Ni3Hf3Sb4 (space group I-43d)
functional: r2SCAN meta-GGA
mean linear thermal expansion at 300 K in the full quasi-harmonic approximation by r2SCAN: 11.2 10⁻⁶/K
share of the positive part of the expansion at 300 K that modes with a negative Grüneisen parameter cancel, by r2SCAN: 0.00 %

Mg2GeSiP4 (space group I-4)
functional: r2SCAN meta-GGA
mean linear thermal expansion at 300 K in the full quasi-harmonic approximation by r2SCAN: 4.3 10⁻⁶/K
share of the positive part of the expansion at 300 K that modes with a negative Grüneisen parameter cancel, by r2SCAN: 24 %
lowest thermal expansion in any direction at 300 K by r2SCAN: -2.9 10⁻⁶/K
highest thermal expansion in any direction at 300 K by r2SCAN: 7.8 10⁻⁶/K

Hf4ZnC2N (space group R-3m)
functional: r2SCAN meta-GGA
mean linear thermal expansion at 300 K in the full quasi-harmonic approximation by r2SCAN: 7.8 10⁻⁶/K
share of the positive part of the expansion at 300 K that modes with a negative Grüneisen parameter cancel, by r2SCAN: 0.00 %

zinc blende ZnS
functional: r2SCAN+rVV10
mean linear thermal expansion at 300 K in the full quasi-harmonic approximation by r2SCAN: 6.7 10⁻⁶/K
share of the positive part of the expansion at 300 K that modes with a negative Grüneisen parameter cancel, by r2SCAN: 12 %
adiabatic warming under pressure at 300 K by r2SCAN with dispersion forces: 3.07 K/GPa
measured: linear thermal expansion coefficient 6.8 10⁻⁶/K (cubic, 300 K)

Ca2Ge3O8 (space group C2/m)
functional: r2SCAN meta-GGA
mean linear thermal expansion at 300 K in the full quasi-harmonic approximation by r2SCAN: 8.2 10⁻⁶/K
share of the positive part of the expansion at 300 K that modes with a negative Grüneisen parameter cancel, by r2SCAN: 0.00 %

WNi6Al (space group P4/mmm)
functional: r2SCAN meta-GGA
mean linear thermal expansion at 300 K in the full quasi-harmonic approximation by r2SCAN: 10.1 10⁻⁶/K
share of the positive part of the expansion at 300 K that modes with a negative Grüneisen parameter cancel, by r2SCAN: 0.00 %

Y3InN2 (space group P63/mmc)
functional: r2SCAN meta-GGA
mean linear thermal expansion at 300 K in the full quasi-harmonic approximation by r2SCAN: 9.2 10⁻⁶/K
share of the positive part of the expansion at 300 K that modes with a negative Grüneisen parameter cancel, by r2SCAN: 0.00 %

Li2Cs2GeO4 (space group P-1)
functional: r2SCAN meta-GGA
mean linear thermal expansion at 300 K in the full quasi-harmonic approximation by r2SCAN: 21.3 10⁻⁶/K
share of the positive part of the expansion at 300 K that modes with a negative Grüneisen parameter cancel, by r2SCAN: 1 %
lowest thermal expansion in any direction at 300 K by r2SCAN: 1.1 10⁻⁶/K
highest thermal expansion in any direction at 300 K by r2SCAN: 36.9 10⁻⁶/K

Ca4Al6O13 (space group I-43m)
functional: r2SCAN meta-GGA
mean linear thermal expansion at 300 K in the full quasi-harmonic approximation by r2SCAN: 1.5 10⁻⁶/K
share of the positive part of the expansion at 300 K that modes with a negative Grüneisen parameter cancel, by r2SCAN: 63 %

chalcopyrite copper aluminum selenide (space group I-42d)
functional: r2SCAN+rVV10
mean linear thermal expansion at 300 K in the full quasi-harmonic approximation by r2SCAN: 8.0 10⁻⁶/K
share of the positive part of the expansion at 300 K that modes with a negative Grüneisen parameter cancel, by r2SCAN: 14 %
highest thermal expansion in any direction at 300 K by r2SCAN: 9.2 10⁻⁶/K
lowest thermal expansion in any direction at 300 K by r2SCAN: 4.8 10⁻⁶/K
thermal expansion along the least expanding axis at 300 K by r2SCAN with dispersion forces: 4.8 10⁻⁶/K

BaLaCuO2(BO3) (space group P4bm)
functional: r2SCAN meta-GGA
mean linear thermal expansion at 300 K in the full quasi-harmonic approximation by r2SCAN: 13.2 10⁻⁶/K
share of the positive part of the expansion at 300 K that modes with a negative Grüneisen parameter cancel, by r2SCAN: 0.00 %

In3AgAs2S2 (space group P-4m2)
functional: r2SCAN+rVV10
mean linear thermal expansion at 300 K in the full quasi-harmonic approximation by r2SCAN: 3.7 10⁻⁶/K
share of the positive part of the expansion at 300 K that modes with a negative Grüneisen parameter cancel, by r2SCAN: 55 %
highest thermal expansion in any direction at 300 K by r2SCAN: 3.9 10⁻⁶/K
lowest thermal expansion in any direction at 300 K by r2SCAN: 3.1 10⁻⁶/K
thermal expansion along the least expanding axis at 300 K by r2SCAN with dispersion forces: 3.1 10⁻⁶/K

ZnNi2Si2 (space group P-3m1)
functional: r2SCAN meta-GGA
mean linear thermal expansion at 300 K in the full quasi-harmonic approximation by r2SCAN: 12.2 10⁻⁶/K
share of the positive part of the expansion at 300 K that modes with a negative Grüneisen parameter cancel, by r2SCAN: 0.00 %

AlCu2La2 (space group C2/c)
functional: r2SCAN meta-GGA
mean linear thermal expansion at 300 K in the full quasi-harmonic approximation by r2SCAN: 13.1 10⁻⁶/K
share of the positive part of the expansion at 300 K that modes with a negative Grüneisen parameter cancel, by r2SCAN: 1 %
mismatch between 8 × 10⁻⁶/K and the mean linear thermal expansion from 300 to 1000 K by r2SCAN: 4.66 10⁻⁶/K

digallium trisulfide (space group R-3c)
functional: r2SCAN meta-GGA
mean linear thermal expansion at 300 K in the full quasi-harmonic approximation by r2SCAN: 13.0 10⁻⁶/K
share of the positive part of the expansion at 300 K that modes with a negative Grüneisen parameter cancel, by r2SCAN: 0.00 %

InCdAsS (space group R3m)
functional: r2SCAN+rVV10
mean linear thermal expansion at 300 K in the full quasi-harmonic approximation by r2SCAN: 5.1 10⁻⁶/K
share of the positive part of the expansion at 300 K that modes with a negative Grüneisen parameter cancel, by r2SCAN: 35 %
highest thermal expansion in any direction at 300 K by r2SCAN: 5.2 10⁻⁶/K
lowest thermal expansion in any direction at 300 K by r2SCAN: 4.3 10⁻⁶/K
thermal expansion along the least expanding axis at 300 K by r2SCAN with dispersion forces: 4.3 10⁻⁶/K

ZnAlPS (space group Pmm2)
functional: r2SCAN+rVV10
mean linear thermal expansion at 300 K in the full quasi-harmonic approximation by r2SCAN: 5.9 10⁻⁶/K
share of the positive part of the expansion at 300 K that modes with a negative Grüneisen parameter cancel, by r2SCAN: 10 %
adiabatic warming under pressure at 300 K by r2SCAN with dispersion forces: 2.91 K/GPa

Sc5Si2Te2 (space group Cmcm)
functional: r2SCAN meta-GGA
mean linear thermal expansion at 300 K in the full quasi-harmonic approximation by r2SCAN: 14.4 10⁻⁶/K
share of the positive part of the expansion at 300 K that modes with a negative Grüneisen parameter cancel, by r2SCAN: 0.00 %
mismatch between 21 × 10⁻⁶/K and the mean linear thermal expansion at 300 K by r2SCAN: 7.8 10⁻⁶/K

CaZn2N2 (space group P-3m1)
functional: r2SCAN meta-GGA
mean linear thermal expansion at 300 K in the full quasi-harmonic approximation by r2SCAN: 12.3 10⁻⁶/K
share of the positive part of the expansion at 300 K that modes with a negative Grüneisen parameter cancel, by r2SCAN: 0.00 %
lowest thermal expansion in any direction at 300 K by r2SCAN: 8.9 10⁻⁶/K
highest thermal expansion in any direction at 300 K by r2SCAN: 17.2 10⁻⁶/K

antifluorite dimagnesium silicide
functional: r2SCAN meta-GGA
mean linear thermal expansion at 300 K in the full quasi-harmonic approximation by r2SCAN: 14.5 10⁻⁶/K
share of the positive part of the expansion at 300 K that modes with a negative Grüneisen parameter cancel, by r2SCAN: 0.00 %
measured: linear thermal expansion coefficient 14.8 10⁻⁶/K (CaF2 type)

B2AsP (space group P-4m2)
functional: r2SCAN meta-GGA
mean linear thermal expansion at 300 K in the full quasi-harmonic approximation by r2SCAN: 3.7 10⁻⁶/K
share of the positive part of the expansion at 300 K that modes with a negative Grüneisen parameter cancel, by r2SCAN: 0.00 %

Ni2Fe3 (space group I4/mmm)
functional: r2SCAN meta-GGA
mean linear thermal expansion at 300 K in the full quasi-harmonic approximation by r2SCAN: 13.3 10⁻⁶/K
share of the positive part of the expansion at 300 K that modes with a negative Grüneisen parameter cancel, by r2SCAN: 0.00 %
mismatch between 21 × 10⁻⁶/K and the mean linear thermal expansion at 300 K by r2SCAN: 8.5 10⁻⁶/K

Tm13In2 (space group C2/m)
functional: r2SCAN+rVV10
mean linear thermal expansion at 300 K in the full quasi-harmonic approximation by r2SCAN: 9.8 10⁻⁶/K
share of the positive part of the expansion at 300 K that modes with a negative Grüneisen parameter cancel, by r2SCAN: 0.00 %
product of Young's modulus and the square of r2SCAN's mean linear expansion at 300 K with dispersion forces: 6.6 J/(m³ K²)

SbSiTe3 (space group R-3)
functional: r2SCAN+rVV10
mean linear thermal expansion at 300 K in the full quasi-harmonic approximation by r2SCAN: 13.5 10⁻⁶/K
share of the positive part of the expansion at 300 K that modes with a negative Grüneisen parameter cancel, by r2SCAN: 0.00 %